DFT results

Ti4Ir7Co (No. 12)
functional: DFT-PBEsol
mean Ti-site bond distance (CN = 16): 2.988 Å

ordered Co2Ti0.5Zr0.5Si2 (No. 12)
functional: DFT-PBEsol
mean Ti-site bond distance (CN = 16): 2.913 Å